DFT results

(110)-oriented MgF2 surface, reaction Mg* + F* + Hacac(g) → Mg(acac)* + HF(g) at a top Mg atom (originally bonded to 5 F), 1.58 nm² cell by HSE06-D3(BJ)//r2SCAN+rVV10 (remark: not checked against measurements) => reaction energy of ligand uptake -0.45 eV
α-AlF3(01-12) at its fivefold-coordinated site, reaction AlH* + F* + H2(g) → AlH2* + HF(g) at a top Al atom (originally bonded to 5 F), 1.92 nm² cell by rev-vdW-DF2//r2SCAN+rVV10 (remark: not checked against measurements; a state may be metastable) => reaction energy of ligand uptake 2.14 eV
NiCl2(10-14) with one added NiCl2 unit, reaction Ni(py)* + pyridine(g) → Ni(py)2* (py = pyridine) at the added Ni atom (originally bonded to 4 Cl), 1.44 nm² cell by rev-vdW-DF2//r2SCAN+rVV10 (remark: not checked against measurements) => reaction energy of ligand uptake -0.99 eV
InF3(01-12), reaction In(acac)2* + F* + Hacac(g) → In(acac)3* + HF(g) at a top In atom (originally bonded to 6 F), 1.17 nm² cell by rev-vdW-DF2//r2SCAN+rVV10 (remark: not checked against measurements; a state may be metastable; crowded by its periodic images) => reaction energy of ligand uptake 1.04 eV
β-Ga2O3(010) slab with a fluorinated surface holding 11.6 F per nm², reaction Ga(CH3)* + F* + Al(CH3)3(g) → Ga(CH3)2* + AlF(CH3)2(g) at a top Ga atom (originally bonded to 3 F and 2 O), 1.37 nm² cell by rev-vdW-DF2//r2SCAN+rVV10 (remark: not checked against measurements; a state may be metastable; the surface is metastable, as it has a lower form) => reaction energy of ligand uptake -0.24 eV
GaF3(01-12) slab at its fivefold-coordinated site, reaction Ga* + F* + Al(CH3)3(g) → Ga(CH3)* + AlF(CH3)2(g) at a top Ga atom (originally bonded to 5 F), 2.01 nm² cell by rev-vdW-DF2//r2SCAN+rVV10 (remark: not checked against measurements; a state may be metastable) => reaction energy of ligand uptake -0.71 eV
pristine amorphous Al2O3 surface, reaction Al* + CF3COOH(g) → Al(CF3COO)* + H* (on O) at a top Al atom (originally bonded to 3 O), 1.11 nm² cell by RPBE//r2SCAN+rVV10 (remark: not checked against measurements; one patch of a glass that a learned potential made) => reaction energy of ligand uptake -1.79 eV
amorphous AlOF, reaction Al(C2H5)* + F* + C2H6(g) → Al(C2H5)2* + HF(g) at a top Al atom (originally bonded to 4 F and 2 O), in a rebuilt form of the surface, 1.39 nm² cell by RPBE//r2SCAN+rVV10 (remark: not checked against measurements; a state may be metastable; one site of one small amorphous model) => reaction energy of ligand uptake 3.26 eV
(100)-oriented HfF4 surface, reaction Hf(CO)* + CO(g) → Hf(CO)2* at a top Hf atom (originally bonded to 6 F), 1.52 nm² cell by HSE06-D3(BJ)//r2SCAN+rVV10 (remark: not checked against measurements) => reaction energy of ligand uptake -0.24 eV
ZnF2(110), reaction Zn(NH3)* + NH3(g) → Zn(NH3)2* at a top Zn atom (originally bonded to 5 F), 1.65 nm² cell by rev-vdW-DF2//r2SCAN+rVV10 (remark: not checked against measurements; a state may be metastable) => reaction energy of ligand uptake -0.38 eV
Co(0001) with an adatom, reaction Co* + Hacac(g) → Co(acac)* + 0.5 H2(g) at the added Co atom (originally bonded to 3 Co), 1.31 nm² cell by rev-vdW-DF2//r2SCAN+rVV10 (remark: not checked against measurements; a state may be metastable) => reaction energy of ligand uptake -1.34 eV
fluorinated m-ZrO2(-111) with 18.0 F/nm², reaction Zr(acac)3* + F* + Sn(acac)2(g) → Zr(acac)4* + SnF(acac)(g) at a top Zr atom (originally bonded to already come out onto the surface, 6.4 Å from its site, and has 6 F), in a rebuilt form of the surface, 1.33 nm² cell by RPBE//r2SCAN+rVV10 (remark: not checked against measurements; a state may be metastable; crowded by its periodic images; includes a rearrangement of the surface; the surface has many rebuilt forms, and lower ones may exist; the surface is metastable, as it has a lower form) => reaction energy of ligand uptake 0.67 eV
(100)-oriented HfF4 surface, reaction Hf* + F* + Zn(C2H5)2(g) → Hf(C2H5)* + ZnF(C2H5)(g) at a top Hf atom (originally bonded to 6 F), 1.52 nm² cell by ωB97M-V//r2SCAN+rVV10 (remark: not checked against measurements) => reaction energy of ligand uptake 0.88 eV
CdF2(111), reaction Cd* + F* + Hhfac(g) → Cd(hfac)* + HF(g) at a top Cd atom (originally bonded to 7 F), 1.50 nm² cell by r2SCAN+rVV10 (remark: not checked against measurements) => reaction energy of ligand uptake -0.10 eV
bare MgO(100), reaction Mg(CF3COO)* + CF3COOH(g) → Mg(CF3COO)2* + H* (on O) at a top Mg atom (originally bonded to 5 O), 1.41 nm² cell by HSE06-D3(BJ)//r2SCAN+rVV10 (remark: not checked against measurements; a state may be metastable) => reaction energy of ligand uptake -0.99 eV
δ-ZnCl2(100), reaction Zn* + Cl* + CH4(g) → Zn(CH3)* + HCl(g) at a top Zn atom (originally bonded to 4 Cl), 1.82 nm² cell by rev-vdW-DF2//r2SCAN+rVV10 (remark: not checked against measurements; a state may be metastable) => reaction energy of ligand uptake 2.10 eV